First-principles data

r2SCAN run on initially bare cubic TaN(100), then modified (added Cl: 2.6 per nm²), recoil ejection of Cl from the surface, momentum imparted along the outward normal to the topmost atom, Cl, held to the surface by 1 Cl-Ta bond, 0.77 nm² surface cell at 0 K finished: Cl–Ta distance (bond to the surface, before recoil) = 2.40 Å, initial Bader charge of the Cl recoil atom = -0.66 e, avg. Bader charge (bonded Ta neighbors, pre-kick) = 2.06 e